{"compound": "N dangling bond (backed by two Si) with O in place of the N near the interface of nitrided SiO2 on Si(001)", "system": "2.0 Å deep in a-SiO2, measured from interface 2", "method": "HSE06", "remark": "one site in one model", "total spin moment in charge state 0 [μB]": 0.00, "closest-neighbor bond length of the O atom, to Si, charge state 0 [Å]": 1.629, "IAO-based partial atomic charge on O at total charge 0 [e]": -0.92}
{"compound": "an O vacancy near the interface of SiO2 on 4H-SiC(11-20)", "system": "2.2 Å into the amorphous SiO2 from interface 2, at a site bonded to 2 Si", "method": "HSE06", "remark": "one site in one model", "total spin moment in charge state +1 [μB]": 1, "shortest Si···Si separation across the vacancy, charge state +1 [Å]": 3.86, "largest atomic Hirshfeld spin population, on Si, charge state +1 [μB]": 0.65}
{"compound": "free-standing 1T-ZrS2 monolayer with Nb at the Zr site", "method": "HSE06", "remark": "such sites, shapes and spins missed their lab check", "total magnetic moment (spin only) in charge state +1 [μB]": 0.0, "d_min(Nb–S) in charge state +1 [Å]": 2.40, "Bader charge of the Nb atom in charge state +1 [e]": 2.15, "total magnetic moment (spin only) in charge state 0 [μB]": 1, "d_min(Nb–S) in charge state 0 [Å]": 2.47, "Bader charge of the Nb atom in charge state 0 [e]": 1.96}
{"compound": "in-plane Mo_S + V_S pair in a suspended 2H-MoS2 monolayer", "method": "HSE06", "remark": "the spin is unsure; such sites, shapes and spins missed their lab check", "total magnetic moment (spin only) in charge state 0 [μB]": 2}